DFT results

Calculations on an unsupported (210) nanosheet comprising 8 cationic layers of antipolar Pbca-ZrO2 (indexed on a 10.1 × 5.3 × 5.1 Å cell, with 6 H2O taken up on each face per 74 Å² cell) with r2SCAN+rVV10 (remark: not checked against measurements; sensitive to the arrangement of H; the k-mesh can miss a band edge) yield an electron affinity (from the bulk band edge, mean of both faces) of 2.06 eV. With one-shot HSE06 on r2SCAN+rVV10 orbitals and geometries, we obtain for a t-Hf0.5Zr0.5O2 (112) slab in vacuum (P42/nmc, 8 cation layers) (indexed on a 3.6 × 3.6 × 5.2 Å cell, Hf and Zr in alternate planes, with 1 × (O replaced by 2 Cl) on each face per 37 Å² cell) (remark: not checked against measurements; it may have no barrier to the lower form; only metastable; the k-mesh can miss a band edge) an electron affinity (from the bulk band edge, face with the higher vacuum level) of 3.98 eV and an electron affinity (from the bulk band edge, face with the lower vacuum level) of 3.88 eV.